Simulation summary

Be5Sc (P6/mmm) was studied in r²SCAN, where its elastic constant C33 equals 283.1 GPa, its elastic constant C44 equals 139.4 GPa, its νH equals 0.123, its longitudinal wave speed cL in a polycrystal equals 10.43 km s⁻¹, its isotropic aggregate VS equals 6.835 km s⁻¹ and its Debye temperature derived from elastic moduli equals 1020 K.
BaIrGe (P4/nmm) was studied in GGA-PBEsol, where its elastic constant C33 equals 12.01 GPa, its elastic constant C44 equals 9.80 GPa, its νH equals 0.190, its longitudinal wave speed cL in a polycrystal equals 2.547 km s⁻¹, its isotropic aggregate VS equals 1.576 km s⁻¹ and its Debye temperature derived from elastic moduli equals 171.7 K.
Within r²SCAN, δ1-MoN is found to have an elastic constant C33 of 753.0 GPa, an elastic constant C44 of 125.5 GPa, a νH of 0.292, a longitudinal wave speed cL in a polycrystal of 8.209 km s⁻¹, an isotropic aggregate VS of 4.450 km s⁻¹ and a Debye temperature derived from elastic moduli of 683.6 K.
Within GGA-PBEsol, IrCu4Al3 (P3m1) is found to have an elastic constant C33 of 255.6 GPa, an elastic constant C44 of 40.98 GPa, a νH of 0.343, a longitudinal wave speed cL in a polycrystal of 5.114 km s⁻¹, an isotropic aggregate VS of 2.502 km s⁻¹ and a Debye temperature derived from elastic moduli of 353.8 K.
Within GGA-PBEsol, TaNb3C2N2 (P3m1) is found to have an elastic constant C33 of 809.4 GPa, an elastic constant C44 of 139.1 GPa, a νH of 0.258, a longitudinal wave speed cL in a polycrystal of 7.579 km s⁻¹, an isotropic aggregate VS of 4.328 km s⁻¹ and a Debye temperature derived from elastic moduli of 644.5 K.
Within HSE, PdIr2Si2 (P-3m1) is found to have an elastic constant C33 of 213.0 GPa, an elastic constant C44 of 36.15 GPa, a νH of 0.411, a longitudinal wave speed cL in a polycrystal of 4.609 km s⁻¹, an isotropic aggregate VS of 1.793 km s⁻¹ and a Debye temperature derived from elastic moduli of 249.5 K.
Ba2NbSnO6 (P4/mmm) was studied in GGA-PBEsol, where its elastic constant C33 equals 231.6 GPa, its elastic constant C44 equals 73.93 GPa, its νH equals 0.209, its longitudinal wave speed cL in a polycrystal equals 5.697 km s⁻¹, its isotropic aggregate VS equals 3.454 km s⁻¹ and its Debye temperature derived from elastic moduli equals 470.2 K.
Within GGA-PBEsol, HfWGeSi3 (P4mm) is found to have an elastic constant C33 of 343.6 GPa, an elastic constant C44 of 182.1 GPa, an intraband plasma frequency ωp (isotropic average) of 4.744 eV, an intraband plasma frequency ωp (E ∥ ab) of 5.301 eV, an ωp ∥ c of 3.364 eV and a direction-averaged ρλ of 15.89 10⁻¹⁶ Ω m².
CaNi2PdZn2 (P-3m1) was studied in GGA-PBEsol, where its elastic constant C33 equals 88.76 GPa, its elastic constant C44 equals 31.38 GPa, its νH equals 0.302, its longitudinal wave speed cL in a polycrystal equals 4.478 km s⁻¹, its isotropic aggregate VS equals 2.383 km s⁻¹ and its Debye temperature derived from elastic moduli equals 317.4 K.
Mo4ZnAlC2 (P-6m2) was studied in GGA-PBEsol, where its elastic constant C33 equals 316.1 GPa, its elastic constant C44 equals 139.3 GPa, its νH equals 0.255, its longitudinal wave speed cL in a polycrystal equals 6.758 km s⁻¹, its isotropic aggregate VS equals 3.875 km s⁻¹ and its Debye temperature derived from elastic moduli equals 545.1 K.
Zr3PdAl3Si2 (P-62m) was studied in GGA-PBEsol, where its elastic constant C33 equals 209.6 GPa, its elastic constant C44 equals 97.36 GPa, its νH equals 0.310, its longitudinal wave speed cL in a polycrystal equals 6.260 km s⁻¹, its isotropic aggregate VS equals 3.285 km s⁻¹ and its Debye temperature derived from elastic moduli equals 428.1 K.
Within GGA-PBEsol, HfGeAs (P4/nmm) is found to have an elastic constant C33 of 247.8 GPa, an elastic constant C44 of 56.27 GPa, an intraband plasma frequency ωp (isotropic average) of 5.277 eV, an intraband plasma frequency ωp (E ∥ ab) of 6.141 eV, an ωp ∥ c of 2.847 eV and a direction-averaged ρλ of 14.15 10⁻¹⁶ Ω m².
Mg4CuAg2 (R-3m) was studied in GGA-PBEsol, where its elastic constant C33 equals 88.05 GPa, its elastic constant C44 equals 22.07 GPa, its νH equals 0.325, its longitudinal wave speed cL in a polycrystal equals 4.338 km s⁻¹, its isotropic aggregate VS equals 2.208 km s⁻¹ and its Debye temperature derived from elastic moduli equals 277.5 K.
Within GAM, LiSrP (P4/nmm) is found to have an elastic constant C33 of 57.21 GPa, an elastic constant C44 of 31.04 GPa, a νH of 0.213, a longitudinal wave speed cL in a polycrystal of 5.043 km s⁻¹, an isotropic aggregate VS of 3.046 km s⁻¹ and a Debye temperature derived from elastic moduli of 357.1 K.
Sr2Zn3 (P-3m1) was studied in GGA-PBEsol, where its elastic constant C33 equals 43.56 GPa, its elastic constant C44 equals 6.86 GPa, its intraband plasma frequency ωp (isotropic average) equals 4.449 eV, its intraband plasma frequency ωp (E ∥ ab) equals 4.941 eV, its direction-averaged ρλ equals 15.23 10⁻¹⁶ Ω m² and its (ρλ)_ab equals 12.78 10⁻¹⁶ Ω m².
CaSn2Br6 (R-3m) was studied in rVV10, where its elastic constant C33 equals 22.34 GPa, its elastic constant C44 equals 7.91 GPa and its νH equals 0.305.
Within GGA-PBEsol, Sr2OTe (P4/nmm) is found to have an elastic constant C33 of 90.85 GPa, an elastic constant C44 of 16.04 GPa and a νH of 0.329.
Within GGA-PBEsol, Ru6GeSi2 (P-62m) is found to have an elastic constant C33 of 397.3 GPa, an elastic constant C44 of 143.9 GPa, a νH of 0.336, a longitudinal wave speed cL in a polycrystal of 6.262 km s⁻¹, an isotropic aggregate VS of 3.111 km s⁻¹ and a Debye temperature derived from elastic moduli of 436.3 K.
Within N12, CuZr2As3 (P-4m2) is found to have an elastic constant C33 of 200.8 GPa, an elastic constant C44 of 36.02 GPa, a νH of 0.306, a longitudinal wave speed cL in a polycrystal of 5.186 km s⁻¹, an isotropic aggregate VS of 2.744 km s⁻¹ and a Debye temperature derived from elastic moduli of 351.8 K.
Within rVV10, W3SSe5 (P3m1) is found to have an elastic constant C33 of 50.46 GPa, an elastic constant C44 of 9.73 GPa and a νH of 0.268.
Within GGA-PBEsol, PbSi3Ge4 (R3m) is found to have an elastic constant C33 of 117.0 GPa, an elastic constant C44 of 29.24 GPa, a νH of 0.286, a longitudinal wave speed cL in a polycrystal of 4.543 km s⁻¹, an isotropic aggregate VS of 2.487 km s⁻¹ and a Debye temperature derived from elastic moduli of 288.3 K.
ZrPtIn (P-62m) was studied in r²SCAN, where its elastic constant C33 equals 191.3 GPa, its elastic constant C44 equals 83.51 GPa, its νH equals 0.309, its longitudinal wave speed cL in a polycrystal equals 4.630 km s⁻¹, its isotropic aggregate VS equals 2.434 km s⁻¹ and its Debye temperature derived from elastic moduli equals 300.7 K.
Within GGA-PBEsol, CaMgAu2In2 (P-3m1) is found to have an elastic constant C33 of 46.48 GPa, an elastic constant C44 of 18.03 GPa, a νH of 0.354, a longitudinal wave speed cL in a polycrystal of 3.096 km s⁻¹, an isotropic aggregate VS of 1.472 km s⁻¹ and a Debye temperature derived from elastic moduli of 176.9 K.
Sc2AlO (P6_3/mmc) was studied in HSE, where its elastic constant C33 equals 223.7 GPa, its elastic constant C44 equals 99.12 GPa, its νH equals 0.202, its longitudinal wave speed cL in a polycrystal equals 8.079 km s⁻¹, its isotropic aggregate VS equals 4.937 km s⁻¹ and its Debye temperature derived from elastic moduli equals 649.9 K.
Within GGA-PBEsol, SrMg2InAl (I4mm) is found to have an elastic constant C33 of 64.18 GPa, an elastic constant C44 of 29.66 GPa, an intraband plasma frequency ωp (isotropic average) of 4.804 eV, an intraband plasma frequency ωp (E ∥ ab) of 4.800 eV, an ωp ∥ c of 4.814 eV and a direction-averaged ρλ of 14.55 10⁻¹⁶ Ω m².
Within r2SCAN+rVV10, Ge2Sc2Se5 (R3m) is found to have an elastic constant C33 of 31.76 GPa, an elastic constant C44 of 12.99 GPa and a νH of 0.239.
Within GGA-PBEsol, ScHfO (P4/nmm) is found to have an elastic constant C33 of 193.0 GPa, an elastic constant C44 of 100.1 GPa, an intraband plasma frequency ωp (isotropic average) of 3.976 eV, an intraband plasma frequency ωp (E ∥ ab) of 3.804 eV, an ωp ∥ c of 4.299 eV and a direction-averaged ρλ of 13.12 10⁻¹⁶ Ω m².
YNb2Al4 (I4/mmm) was studied in GGA-PBEsol, where its elastic constant C33 equals 196.6 GPa, its elastic constant C44 equals 81.24 GPa, its νH equals 0.227, its longitudinal wave speed cL in a polycrystal equals 6.710 km s⁻¹, its isotropic aggregate VS equals 3.990 km s⁻¹ and its Debye temperature derived from elastic moduli equals 500.1 K.
NaCd2GaSe4 (I-42m) was studied in GGA-PBEsol, where its elastic constant C33 equals 41.80 GPa, its elastic constant C44 equals 18.89 GPa, its highest Gamma-point phonon wavenumber of the calculated cell equals 245.3 cm⁻¹, its νH equals 0.367, its longitudinal wave speed cL in a polycrystal equals 3.485 km s⁻¹ and its isotropic aggregate VS equals 1.596 km s⁻¹.
Within GGA-PBEsol, Ba2CoZnN (P4/mmm) is found to have an elastic constant C33 of 242.9 GPa, an elastic constant C44 of 22.97 GPa, a νH of 0.285, a longitudinal wave speed cL in a polycrystal of 4.085 km s⁻¹, an isotropic aggregate VS of 2.239 km s⁻¹ and a Debye temperature derived from elastic moduli of 262.5 K.
Within GGA-PBEsol, Ba2NiAgN (P4/mmm) is found to have an elastic constant C33 of 202.7 GPa, an elastic constant C44 of 21.26 GPa, an intraband plasma frequency ωp (isotropic average) of 3.476 eV, an intraband plasma frequency ωp (E ∥ ab) of 3.002 eV, an ωp ∥ c of 4.270 eV and a direction-averaged ρλ of 21.13 10⁻¹⁶ Ω m².
Ca2LaGaN (P4/mmm) was studied in HSE, where its elastic constant C33 equals 111.9 GPa, its elastic constant C44 equals 47.75 GPa, its νH equals 0.241, its longitudinal wave speed cL in a polycrystal equals 4.955 km s⁻¹, its isotropic aggregate VS equals 2.895 km s⁻¹ and its Debye temperature derived from elastic moduli equals 330.9 K.